With r2SCAN+rVV10, we obtain for Cu$_{2}$ZnHfTe$_{4}$ in P$\bar{4}$2m, tetragonal a formation energy per atom of -0.49 eV/atom.